H interstitial in amorphous In2O3, averaged over 3 sites, each with 1 In neighbours
functional: HSE06
remark: a learned potential made the glass; probably too shallow; leaves out levels buried in the valence band
filled H KS level vs. CBM, -1 charge state: -1.65 eV

H interstitial in amorphous In-Ga-O (In:Ga = 1:1), mean value over the sites
functional: HSE06
remark: a learned potential made the glass; probably too shallow; leaves out levels buried in the valence band, so may be too shallow
filled H KS level vs. CBM, -1 charge state: -2.17 eV

H_i in a-In-Ga-Zn-O (In:Ga:Zn = 1:1:4), averaged over 9 sites, each with 2 Zn neighbours
functional: HSE06
remark: a learned potential made the glass; probably too shallow; leaves out levels buried in the valence band
filled H KS level vs. CBM, -1 charge state: -1.96 eV

interstitial H in amorphous InGaZnO4, mean over 10 sites with 2 Zn around the site
functional: HSE06
remark: a learned potential made the glass; probably too shallow; leaves out levels buried in the valence band
filled H KS level vs. CBM, -1 charge state: -1.93 eV